Cd3Zn7Al4Se15 [P1]; r2SCANh; formation enthalpy: -0.9 eV atom⁻¹
MgAl2O4 spinel [Fd-3m]; r2SCAN+rVV10; formation enthalpy: -3.3 eV atom⁻¹ [lab value: formation enthalpy = -2299.9 kJ/mol (298 K)]
Ca2Ta8C9 [R-3m]; r2SCAN; formation enthalpy: -0.6 eV atom⁻¹
WOs2Ir [P2/m]; r2SCAN; formation enthalpy: -0.1 eV atom⁻¹
Pd2Pt2Cu [P-3m1]; r2SCAN; formation enthalpy: 0.0 eV atom⁻¹
TaNbIr [Cmmm]; r2SCAN; formation enthalpy: -0.6 eV atom⁻¹
CuCdZnTe3 [C2/m]; r2SCAN+rVV10; formation enthalpy: -0.3 eV atom⁻¹
CuHgBeAlTe4 [P222_1]; r2SCAN+rVV10; formation enthalpy: -0.3 eV atom⁻¹